Calculated properties

Compound & Case & Theory & Remark & ETS − [E(neutral passivated site) + E(H2O, gas)] [eV] \\
\hline
O_3≡Si• defect near the interface of SiO2 on the polar faces of 4H-SiC & 4.6 Å into the amorphous SiO2 from interface 1, the Si face, (0001), of 4H-SiC against SiO2, total charge 0, reaction: Si-Cl + H2O → Si-OH + HCl & DFT (r2SCAN) & one path at one site in one model; an end point may not be fully relaxed; a higher saddle may be missing; not checked against measurements & 1.07 \\